[DFT-r2SCAN] Cu3Ag3Sn2Sb2 (Pm) (remark: doubtful: the cell and its end members may not have kept one structure): energy of mixing from Ag3SnSb and Cu3SnSb in the P21/m structure = 18.70 meV/atom